HSEsol gives a (100) film of Rb2NbO3F (about 10 Å thick, with K for the outermost Rb) an E_vac − E_CBM of 3.03 eV.
GGA-PBEsol predicts that the (100) surface of CsNa2CuS2 (I4/mmm) (9.9 Å film) has an E_vac − E_CBM of 2.13 eV.
HISS+SOC gives the (100) facet of Mg2HfO4 (C2/m, #12) (10.6 Å film) an E_vac − E_CBM of 1.57 eV.
HSEsol gives the (010) facet of Ga2S3 (Cm, #8) (7.3 Å film) (remark: doubtful: the cells may differ in a second way, such as a distortion that only some of them made, so their differences needn't come from the stated change) an E_vac − E_CBM of 3.59 eV.
r²SCAN+D3(BJ) predicts that a sheet of SnSSe (C2/c, #15) (1 layer) has an E_vac − E_CBM of 5.18 eV.
HSEsol+SOC gives the (001) facet of orthorhombic TlO4Cl (Pnma, #62) (3.7 Å film) an E_vac − E_CBM of 2.88 eV.
vdW-DF2 gives the (001) surface of BaTiO3 (P21/m) (6.3 Å film) an E_vac − E_CBM of 2.06 eV. Experiment gives BaTiO3 (P4mm) an electron affinity of 3.82 eV.
GGA-PBEsol predicts that the (001) facet of YbBr2 (Pbcn, #60) (10.8 Å film) has an E_vac − E_CBM of 2.98 eV.
HISS gives a (110) film of CdZnS2 (about 10 Å thick ({21-30} on the underlying hexagonal axes)) an E_vac − E_CBM of 3.69 eV.
SG4 predicts that the (11-20) facet of SrIrCoO6 (P312, #149) (5.1 Å film) has an E_vac − E_CBM of 5.55 eV.
PBEsol+D3(BJ) predicts that the (001) surface of Sr2SiO4 (Fddd) (9.7 Å film) has an E_vac − E_CBM of 1.95 eV.
r²SCAN predicts that the (010) facet of Rb2TlBr3 (Immm, #71) (10.1 Å film) has an E_vac − E_CBM of 1.47 eV.
HSE gives the (11-20) facet of SrCrF6 (R-3m, #166) (10.7 Å film) (remark: doubtful: this k-mesh is coarse for a metal) an E_vac − E_CBM of 7.50 eV.
HSEsol predicts that the (010) facet of CaH2PbO2Br2 (Cm, #8) (5.8 Å film) has an E_vac − E_CBM of 2.93 eV.
HSE gives the (010) surface of CaBi2O4 (Fdd2) (8.9 Å film) an E_vac − E_CBM of 2.20 eV.
HSEsol predicts that the (001) facet of CdAs2 (P21/c, #14) (8.2 Å film) (remark: doubtful: the cells may differ in a second way, such as a distortion that only some of them made, so their differences needn't come from the stated change) has an E_vac − E_CBM of 3.92 eV.
HSE predicts that the (010) surface of Ga2AlPAs2 (Imm2) (5.9 Å film) has an E_vac − E_CBM of 4.82 eV.
HSEsol predicts that a sheet of Hf5SSe9 (Cm, #8) (1 layer) has an E_vac − E_CBM of 4.90 eV.
mTASK predicts that the (100) facet of CdSn4Te5 (I4, #79) (9.8 Å film) has an E_vac − E_CBM of 3.43 eV.
optB86b-vdW predicts that the (11-20) facet of Y2CN2O2 (P-3m1, #164) (7.4 Å film) has an E_vac − E_CBM of 2.03 eV.
r²SCAN gives the (100) facet of AgCuIn2S4 (I-42m, #121) (14.1 Å film) an E_vac − E_CBM of 5.46 eV.
GGA-PBEsol predicts that the (11-20) facet of RbLiHgF6 (P312, #149) (10.8 Å film) has an E_vac − E_CBM of 7.66 eV.
HSE gives the (010) facet of CdHg2SeTe2 (Cmc21, #36) (7.8 Å film) an E_vac − E_CBM of 4.04 eV.
mBEEF predicts that the (100) facet of Ag2AlBSe4 (I-4, #82) (11.5 Å film) has an E_vac − E_CBM of 4.92 eV.